Formula	Case	Functional	Remark	Result
amorphous-phase AlOF	ligand transfer F* + Ga(NMe2)3 → NMe2* + GaF(NMe2)2, which hands NMe2 to a top Al atom (originally bonded to 4 F and 2 O), 1.39 nm² cell	RPBE//r2SCAN+rVV10	not checked against measurements; one site of one small amorphous model; the starting site has a lower form	adsorption energy before reaction (negative if bound) -1.19 eV; reaction energy (from the separated reactants to the separated products) 0.37 eV; reaction energy (from the separated reactants to the adsorbed products, before desorption) -0.24 eV; desorption energy of the gaseous product 0.60 eV
polar Pca2_1 ZrO2(001) slab between the (110) faces of two tungsten electrodes shorted together	8 cation planes thick, bcc W strained to fit the film, abrupt single-domain model, polarization counted from cubic fluorite, with 1/2 N added for each outermost cation at its top interface, polarized away from the top interface	TASK on r2SCAN+rVV10 geometries	not checked against measurements	shift of the top interface's electron barrier from the stoichiometric interface's -0.07 eV